First-principles data

When unstrained Sn (I41/amd) is measured, the shear modulus is 18 GPa (cast) and the Young's modulus is 50 GPa (293 K, annealed). When unstrained Sn (beta (white tin), I41/amd) is measured, the Poisson's ratio is 0.33. We ran GGA-PBEsol on alpha-Sn in Fd-3m (-2% biaxial strain in the (001) plane) and found that its density of states within about 0.2 eV of the Fermi level is 0.064 states/eV per atom, its shear modulus (Hill average) is 22.32 GPa, its Young's modulus (Hill average) is 57.77 GPa, its energy relative to the unstrained cell is 6.097 meV/atom, its mean in-plane stress, positive in tension is -1.269 GPa and its Poisson's ratio (Hill average) is 0.294.